Calculated properties

With transition-state theory on r2SCAN+rVV10 (no better than guessing on published processes), we obtain for the initial uptake of tetrakis(dimethylamido)hafnium with no inhibitor on pristine W(110) against a β-Si3N4(0001) surface carrying 6.0 OH and 6.0 NH groups per nm² (precursor pressure at the surface 10 Pa) (remark: this method missed its lab check on sticking probabilities; first steps on ideal surfaces, not a film's selectivity; the slab has a lower form; this approach missed its lab check on selectivity; uptake on W(110) may be too high) a log₁₀(r(W(110))/r(hydroxylated Si3N4)), T = 150 °C of 0.0, a log₁₀(r(W(110))/r(hydroxylated Si3N4)), T = 250 °C of 0.0 and a log₁₀(r(W(110))/r(hydroxylated Si3N4)), T = 350 °C of 0.1.